Simulation summary

crystal	case	functional	remark	C_Q (e²qQ/h) of ¹⁷O [MHz]
InGaZnO4 (amorphous, low density, 5.53 g/cm³)	O atom (bonded to 1 Ga and 2 Zn; 3.29 Å from the defect) at an O vacancy holding two H (charge 0; as two H on metals; the missing O was bonded to 1 Ga and 2 Zn; nearest metals Zn at 1.7 Å, Ga at 2.2 Å, Zn at 2.6 Å, Zn at 3.3 Å and Ga at 3.7 Å)	LAK on r2SCAN geometries	such values missed their lab check; a learned potential made the glass; includes a lasting rearrangement of the glass	5.35